Computed values

* Ba₁₇Ca₁₂ [I4̄3m, cubic]: r2SCAN μ_0M_s 0.011 T, spin polarization P at the Fermi energy 7 %
* Ti2Ni5Ir [Pbam]: r2SCAN μ_0M_s 0.051 T, spin polarization P at the Fermi energy -36 %
* CoFeAm₂O₆ [P2₁/c, monoclinic]: r²SCAN+U μ_0M_s 0.73 T
* YNb₃Fe₈ [P3m1, trigonal]: r2SCAN μ_0M_s 1.11 T, spin polarization P at the Fermi energy 29 %
* Ag3Mg(AsO4)2 [P1]: r2SCAN μ_0M_s 0.056 T
* Mg₃FeO₆ [R3̄, rhombohedral]: r²SCAN+U μ_0M_s 0.45 T, spin polarization P at the Fermi energy -100 %
* Y2IrGeSi [C2/m]: r2SCAN μ_0M_s 0.060 T, spin polarization P at the Fermi energy 13 %
* Li₃Cr₂(CO₃)₂(PO₄)₂ [P1, triclinic]: r²SCAN+U μ_0M_s 0.23 T
* MgCrF₄ [C2/c, monoclinic]: r²SCAN+U μ_0M_s 0.66 T
* KVHBP₂O₉ [P1̄, triclinic]: r²SCAN+U μ_0M_s 0.14 T
* UBr₃Cl [C2/m, monoclinic]: r²SCAN+rVV10 μ_0M_s 0.14 T
* Bi₂ScIrO₈ [Cmmm, orthorhombic]: r2SCAN μ_0M_s 0.10 T, spin polarization P at the Fermi energy -4 %